{"formula": "gas-phase silylation Sc(Me-amd)Cp2 + SiH4 → Sc(SiH3)Cp2 + HMe-amd", "case": "HMe-amd: N,N'-dimethylacetamidine, Me-amd: N,N'-dimethylacetamidinate", "xc": "transition-state theory with Eckart tunneling on r2SCAN-D4//ωB97X-D3(BJ)", "remark": "not checked against measurements", "log10 rate constant (cm3 molecule-1 s-1, 100 °C, high-P limit)": -32.6, "log10 rate constant (cm3 molecule-1 s-1, 200 °C, high-P limit)": -27.1, "log10 rate constant (cm3 molecule-1 s-1, 300 °C, high-P limit)": -24.2, "log10 rate constant (cm3 molecule-1 s-1, 400 °C, high-P limit)": -22.5}